Computed values

gaseous Co(CO)(NO)(SMe2), name: carbonyl(dimethyl sulfide)(nitrosyl)cobalt by ωB97M-V without VV10//ωB97X-D3(BJ) (remark: not checked against measurements; spin-contaminated) -> static electronic polarizability (αxx + αyy + αzz)/3 16.5 Å³
amorphous InGaZnO4 with a low mass density of 4.75 g cm⁻³, O atom (of a hydroxyl; neighbours Ga at 1.85 Å (which has 4 O), Zn at 1.93 Å (4 O); H at 1.014 Å; 1.01 Å from the defect) at interstitial H (charge -1; as a hydroxyl; nearest metals Ga at 2.3 Å, Zn at 2.5 Å, Ga at 2.7 Å, Ga at 2.8 Å and Zn at 3.0 Å) by r2SCAN ΔSCF (remark: a learned potential made the glass; it may ionize in a larger cell; metals trap two of the electrons, and in HSE06 such forms are almost never as stable as charge +1; includes a lasting rearrangement of the glass; without the cell's charged background, about 0.2 eV higher per unit of positive charge) -> O 1s XPS binding energy shift vs. the mean over O atoms in the defect-free film 0.99 eV
amorphous HfO2 with 6.7 OH groups/nm², C atom (bonded to 3 H and N; one of 4 alike) of intact adsorbed SiMe2(NMe2)2, at a coverage of 0.84/nm² by HSE06 ΔSCF on r2SCAN+rVV10 geometries (remark: not checked against measurements; one small patch, and a learned potential made the glass) -> C 1s core-level binding energy minus that of C bonded to 3 H and one N in SiMe2(NMe2)2(g) -1.05 eV
InAs (space group F-43m), antiphase boundary on (110), after sliding sideways from the ideal structure, with 2×10²⁰ free holes per cm³ by PBEsol on r2SCAN geometries (remark: not checked against measurements) -> planar fault energy 343 mJ/m²
the 180° domain wall on (10-10) in wurtzite Al0.667Mg0.167Ti0.167N, the zigzag inversion boundary IDB*, one random arrangement of 216 sites by HSE06 on r2SCAN+rVV10 geometries (remark: not checked against measurements) -> EDW 181 mJ/m², mean areal energy barrier for flat-wall motion over one step 373 mJ/m²
Sc-doped m-Hf0.5Zr0.5O2 (P21/c), 12.5 cat% Sc, with 3.12% compensating O vacancies, in-plane lattice fixed to the polar phase's (111) plane at +2% biaxial strain, most stable orientation of this phase, one Hf14Zr14Sc4O62 special quasirandom structure by r2SCAN+rVV10 -> mean BEC of Sc 3.89 e, mean BEC of Hf 5.14 e, mean BEC of Zr 5.21 e, mean BEC of O -2.59 e
amorphous SiO2, reaction Si-O + CH3OH → Si-OCH3 + H-O of one molecule with one Si-O bond, at one 1.63 Å bond picked as typical, with the attacked Si bonded to 4 O, and the leaving O to 2 Si at an angle of 126° to the bond by rev-vdW-DF2 on r2SCAN+rVV10 geometries (remark: the same calculation in r2SCAN+rVV10 missed its lab check on reaction energies; a learned potential made the glass) -> energy of reaction from the separated gas molecule and glass, negative when energetically favored 0.62 eV
reaction 33/2 Mo(s) + MoCp(CO)2(NO)(g) → 7 Mo2C(s) + Mo2N(s) + 3/2 MoO2(s) + 5/2 H2(g) by RPBE//rev-vdW-DF2 (remark: this method missed its lab check, putting depositions too far uphill) -> ΔE_rxn (electronic) -6.62 eV, reaction free energy at 200 °C with each gas at 1 bar -7.49 eV, reaction free energy at 300 °C with each gas at 1 bar -7.50 eV, reaction free energy at 400 °C with each gas at 1 bar -7.54 eV
gaseous BiMe2(SMe) by PBE0-D3(BJ) -> r(Bi-C) between the central atom and the ligand 2.250 angstrom, r(Bi-S) between the central atom and the ligand 2.518 angstrom, IAO charge on the central Bi 0.74 e, QTAIM atomic charge q(Bi) at the central atom 1.01 e
polar orthorhombic HfO2 (space group Pca2_1) with 12.5% of the cations replaced by In and 12.5% by Nb, unstressed, disorder represented by a single Hf24In4Nb4O64 quasirandom cell by LDA (remark: not checked against measurements) -> average high-frequency dielectric constant ε∞ 5.41
gaseous Os(OH)2, name: dihydroxoosmium by ωB97X-D3(BJ) (remark: a ground state's spin is unsure) -> net atomic charge of osmium in the Hirshfeld scheme 0.21 e, charge on each hydroxyl ligand (Hirshfeld) -0.10 e, Hirshfeld Nα − Nβ for the Os atom 1.83, integrated spin density per hydroxyl ligand (Hirshfeld partitioning) 0.08
Ti-doped antipolar orthorhombic Pbca HfO2 with 6.25% of the cation sites occupied by Ti, in-plane lattice fixed to the polar phase's (111) plane at -1% biaxial strain, most stable orientation of this phase, one Hf30Ti2O64 special quasirandom structure by HSE06 on r2SCAN+rVV10 geometries (remark: not checked against measurements) -> calculated VBM–CBM gap (counting any defect levels) 4.8 eV
isolated slab with 5 metal-atom layers built from bulk P42/nmc ZrO2 in the (101) orientation, 1 O removed from each face of the 45 Å² slab cell with 2 Cl added for each one, indexed using cell edges of 3.6, 3.6 and 5.2 Å by one-shot HSE06 on r2SCAN+rVV10 orbitals and geometries (remark: not checked against measurements; the k-mesh can miss a band edge) -> average ionization potential of the two surfaces 8.53 eV, EA (average of both surfaces) 3.45 eV, calculated VBM–CBM gap (counting any surface states) 5.1 eV
ZrGa2-type Al2Ti, DFT-r2SCAN optimised structure, a0 < c0 < b0 by HSE06 -> specific Sharvin conductance, (001) plane 0.334 ×10¹⁵ S/m², specific Sharvin conductance, (100) plane 0.471 ×10¹⁵ S/m², specific Sharvin conductance, (010) plane 0.406 ×10¹⁵ S/m², specific Sharvin conductance, (110) plane 0.457 ×10¹⁵ S/m², specific Sharvin conductance, (101) plane 0.420 ×10¹⁵ S/m², specific Sharvin conductance, (011) plane 0.340 ×10¹⁵ S/m²
the reaction Rh(Me-amd)(CO)2* → Rh(CO)2* + Me-amd* on Rh(111), Me-amd: N,N'-dimethylacetamidinate by optB88-vdW//rev-vdW-DF2 (remark: this method puts whole depositions too far uphill) -> reaction energy at infinite separation of the adsorbed species -0.09 eV
one H2 molecule on free-standing graphene with a divacancy by HSE06-D3(BJ) on r2SCAN+rVV10 geometries (remark: r2SCAN+rVV10 missed its lab check on the few such cases measured; the molecule can also react with the sheet; partly strain, at r2SCAN+rVV10's lattice constant) -> relative energy of the membrane-crossing TS (free gas + sheet = 0) 4.18 eV, diffusion barrier through the sheet, starting from the physisorption site 4.24 eV
gas-phase formation of RhH(CO)2 and SiCl(CH3)3 from RhCl(CO)2 and SiH(CH3)3 via ligand exchange by r2SCAN-D4//ωB97X-D3(BJ) (remark: not checked against measurements) -> enthalpy of reaction at 298 K -20.2 kJ mol⁻¹
a-Al2O3 with an areal fluorine density of 7.2×10¹⁴ cm⁻², reaction Al(CH3)2* + F* + Al(CH3)3(g) → Al(CH3)3* + AlF(CH3)2(g) at a top Al atom (originally bonded to 2 O and 2 F), surface unit cell of 1.11 nm² by HSE06-D3(BJ)//r2SCAN+rVV10 (remark: not checked against measurements; a state may be metastable; one patch of a glass that a learned potential made; the surface is metastable, as it has a lower form) -> reaction energy ΔE for taking up the ligand 1.19 eV
aqueous [WO2(H3SiO4)2(H2O)2], distorted octahedral, singlet, ligand bound by 2 O, protonated at O ×6; ligand, in any protonation state: silicate by ωB97M-V/SMD//B3LYP-D4 with no outer waters -> Wiberg bond order between tungsten and the coordinating oxygen of the ligand 0.70, WBI(W–O_oxo) 1.67, W–O(water) Wiberg bond order 0.21
otherwise bare Cu2O(111) surface with adsorbed acetylacetone enol, 0.81 intact molecules per nm² by r2SCAN+rVV10 -> shortest interfacial O-Cu bond, adsorbate O to substrate Cu 1.85 angstrom, minimum H···O distance of the O–H···O hydrogen bonds donated by the adsorbate 1.73 angstrom, largest Δr(O–H) upon adsorption -0.034 angstrom, largest change in C-C bond length on adsorption -0.013 angstrom, largest Δr(C–O) upon adsorption 0.012 angstrom
Si dangling bond backed by two C and one N near the nitrided SiO2/4H-SiC(11-20) interface, 0.6 Å into the 4H-SiC from interface 1, total charge +1, reaction: Si-H + H on an anion → bare Si + H2 by HSE06 (remark: one path at one site in one model; this method missed its lab check) -> energy of the initial state relative to the neutral dangling bond alone, H2 in the gas and a hole at the valence edge of 4H-SiC -3.27 eV, energy of the transition state relative to the neutral dangling bond alone, H2 in the gas and a hole at the valence edge of 4H-SiC -1.15 eV, energy of the final state relative to the neutral dangling bond alone, H2 in the gas and a hole at the valence edge of 4H-SiC -1.55 eV
non-crystalline In–Ga–Zn oxide with [In]:[Ga]:[Zn] = 2:1:2, H atom (neighbours Ga at 1.71 Å (which has 4 O), In at 2.12 Å (5 O); nearest O at 2.56 and 2.61 Å) at an O vacancy holding one H (charge +1; as H on metal; the missing O was bonded to 3 In and 1 Ga; nearest metals Ga at 1.9 Å, In at 2.2 Å, In at 2.4 Å, In at 2.5 Å and Ga at 3.4 Å) by r2SCAN (remark: such values missed their lab check, which had only other elements; a learned potential made the glass) -> ²H QCC (C_Q) 0.042 MHz, quadrupole asymmetry parameter η 0.56
hydrogen adatom on oxygen-precovered ruthenium (0001) (11.8 × 10¹⁴ O atoms/cm²), 1.02 nm² surface supercell by RPBE//rev-vdW-DF2 (remark: the same calculation in rev-vdW-DF2 missed its lab check on clean surfaces) -> ΔEf (vs. H2(g)) 0.02 eV, shift in adsorption energy vs. the clean surface (positive if weaker) 0.49 eV
O vacancy with 2 added H atoms near the amorphous Al2O3/amorphous InGa3Zn2O8 interface, 1.2 angstroms inside the Al2O3 (amorphous) from interface 1 by HSE06 (remark: one site in one model; one charge is only metastable; the glass itself may hold the carrier; includes a wider rearrangement of the stack; this method missed its lab check) -> +2/0 trap level above the valence band edge of amorphous InGa3Zn2O8 3.68 eV